Simulation summary

crystal & space group & case & theory & remark & result & measured \\
\hline
ZrPtS₃Te & P3m1, No. 156 & - & HSE06+D3(BJ) & - & calculated E_gap 0.6 eV & - \\
Ca₃Au₄Zn₂In₂ & P3̄m1, No. 164 & neutral indium antisite on the zinc site (In(Zn)), 33 atoms/cell & AM05 & - & DOS near EF (about ±0.4 eV) 0.475 states/eV per atom & - \\
(101) TaMoN surface & P4/nmm, No. 129 & 5.7 Å thick film & GGA-PBEsol & - & workfunction 4.6 eV & - \\
KNaTl2O2 & Cm & (010) surface, 7.1 Å film & HSE06 hybrid DFT & - & calculated lowest direct bandgap 2.199 eV & - \\
(010) K₂CuNbSe₄ surface & Fddd, No. 70 & 16.7 Å thick film & HSE06 hybrid DFT & - & average nearest-neighbour interatomic distance 2.650 angstrom; slab thickness d between the centres of the outermost atoms 16.18 angstrom; minimum nearest-neighbour distance 2.386 angstrom & - \\
Sn₂Si₄C₃Ge₃ & Pm, No. 6 & neutral germanium vacancy (V(Ge)) (site 2 of 3), vs. pure elements, 24 atoms/cell & AM05 & doubtful: it includes the strain energy of another functional's geometry & E_form 0.4 eV & - \\
(0001) Ti₂Mo₅ surface & R3̄m, No. 166 & 6.4 Å thick film & GGA-PBEsol & - & workfunction 3.8 eV & - \\
ordered Sn₀.₂₅Ge₀.₇₅ & R3̄m, No. 166 & neutral tin antisite on the germanium site (Sn(Ge)) (site 3 of 3), supercell of 32 atoms, under germanium-rich conditions & r2SCAN meta-GGA & - & E_form 0.2 eV & - \\
CaPS₃ & - & phosphorus-site selenium (Se(P)) in a sheet, sublattice concentration 1/6 & PBEsol+D3(BJ) & doubtful: the cell's symmetry or starting geometry may have kept it from a lower structure & maximum local spin moment 0.144 Bohr magnetons & - \\
HfPt4S4Se6 & C2/m & - & PET-OMat-S (machine-learned potential) & doubtful: it includes the strain energy of another functional's geometry & enthalpy of formation -0.6 eV atom⁻¹ & - \\
langasite-type Ca₃Al₃Si₂TaO₁₄ & - & aluminum-site cadmium (Cd(Al)), sublattice concentration 1/9 & HSE06 hybrid DFT & - & calculated widest band gap in the vicinity of the Fermi level 4.951 eV; calculated highest occupied to lowest unoccupied eigenvalue gap 1.143 eV; net spin magnetisation per cell 1 Bohr magnetons; maximum local spin moment 0.342 Bohr magnetons & - \\
Zr2MoB6 & P6/mmm & (10-10) surface, 9.3 Å film & r2SCAN meta-GGA & - & workfunction 4.1 eV & - \\
cubic perovskite SrSiO₃ & - & silicon-site niobium (Nb(Si)), Nb doping level: 7.14% & GGA-PBEsol & - & net spin magnetisation per cell 1 Bohr magnetons; maximum local spin moment 0.499 Bohr magnetons & - \\
Ba2Ti2PN3 & Imma & - & MACE-MPA-0 (machine-learned potential) & - & mean atomic volume 19 Å³ per atom & - \\
Ba₃Ti₂SnO₉ & P3̄m1, No. 164 & neutral titanium vacancy (V(Ti)), 30 atoms/cell & r2SCAN meta-GGA & - & net spin magnetisation per cell 4 Bohr magnetons; maximum local spin moment 0.643 Bohr magnetons & - \\
Y3Sc4InN8 & P-4m2 & neutral N vacancy (site 4 of 4), 32-atom cell, from the pure elements & r2SCAN meta-GGA & - & E_form 3.1 eV & - \\
CdSnO₃ & R3c, No. 161 & - & MACE-MPA-0 (machine-learned potential) & - & incompressibility 147 GPa & CdSnO3 (phase not stated): bulk modulus = 185 GPa \\
ZrNiGa & P6̄2m, No. 189 & - & GGA-PBEsol & - & mean atomic volume 15 Å³ per atom & - \\
(100) TiRh₂ surface & Pnma, No. 62 & 10.5 Å thick film & HSE06 hybrid DFT & doubtful: it includes the strain energy of another functional's geometry & surface energy σ 2.6 J m⁻² & - \\
(010) InGa₂P₂Sb surface & Imm2, No. 44 & 6.2 Å thick film & r2SCAN meta-GGA & - & average nearest-neighbour interatomic distance 2.463 angstrom; slab thickness d between the centres of the outermost atoms 4.981 angstrom; minimum nearest-neighbour distance 2.352 angstrom & - \\
CuGaSi₂O₆ & R3, No. 146 & neutral copper antisite on the gallium site (Cu(Ga)), 40 atoms/cell & DD-PBE0 & doubtful: the k-mesh, or the interpolation on it, may be too coarse & calculated highest occupied to lowest unoccupied eigenvalue gap 0.652 eV & - \\
Ba₆Pt₂Au & P3̄1m, No. 162 & barium-site strontium (Sr(Ba)), sublattice concentration 1/18 & GGA-PBEsol & - & DOS near EF (about ±0.4 eV) 0.648 states/eV per atom & - \\
(110) Ca₄AuSnN₂ surface & Amm2, No. 38 & 5.7 Å thick film & v2-sregTM & - & calculated E_gap 0.2 eV & - \\
(110) ZrIrNiAl surface & F4̄3m, No. 216 & 6.6 Å thick film & r2SCAN meta-GGA & - & average nearest-neighbour interatomic distance 2.597 angstrom; slab thickness d between the centres of the outermost atoms 4.595 angstrom; minimum nearest-neighbour distance 2.498 angstrom & - \\
Mg₄Rh₇As₆ & Im3̄m, No. 229 & magnesium-site copper (Cu(Mg)), sublattice concentration 1/8 & GGA-PBEsol & - & ΔE_sub 1.7 eV & - \\
(100) Ti₅In₂Bi surface & I4/mmm, No. 139 & 10.4 Å thick film & HSE06 hybrid DFT & - & DOS near EF (about ±0.2 eV) 0.598 states/eV per atom & - \\
Hf₃Co₂Ga₄ & P6̄, No. 174 & gallium-site tin (Sn(Ga)) (9-fold site), Sn doping level: 25% & r2SCAN+rVV10 & - & DOS near EF (about ±0.4 eV) 0.359 states/eV per atom & - \\
Au₄Li₃ & Immm, No. 71 & - & GGA-PBEsol & - & enthalpy of formation -0.5 eV atom⁻¹ & - \\
SnSi3CGe3 & Amm2 & Bi substituting for Si (4-fold site), 1 in 12 & DFT-LDA & - & DOS near EF (about ±0.4 eV) 0.275 states/eV per atom & - \\
InCu₃O₂ & Pccm, No. 49 & neutral oxygen vacancy (V(O)), 24 atoms/cell & vdW-DF & - & DOS near EF (about ±0.4 eV) 0.179 states/eV per atom & - \\
infinite-layer SrCuO2 & P4/mmm & Y substituting for Sr, 1 in 8 & HSE12s & - & DOS near EF (about ±0.4 eV) 0.131 states/eV per atom & - \\
Mg₂ScAs₂ & P3̄m1, No. 164 & - & GGA-PBEsol & - & DOS near EF (about ±0.4 eV) 0.454 states/eV per atom & - \\